At the revTPSS level, ZnSnO2 in Pmmn (remark: doubtful: it includes the strain energy of another functional's geometry) shows a formation energy of -1.1 eV per atom.
At the MACE-MPA-0 (machine-learned potential) level, Cu<sub>2</sub>AgPTe<sub>4</sub> in No. 121 shows a formation energy of 0.0 eV per atom.
At the r²SCAN level, Ag2InBi2 in P21/m (remark: doubtful: it includes the strain energy of another functional's geometry) shows a formation energy of 0.1 eV per atom.
At the GGA-PBEsol level, Zn<sub>3</sub>Co<sub>4</sub>Mg in No. 123 shows a formation energy of 0.1 eV per atom.